DFT results

Compound & Space group & Theory & Calculated band gap [eV] \\
\hline
MnPd3Ni4 & I4/mmm & HISS & 0.0 \\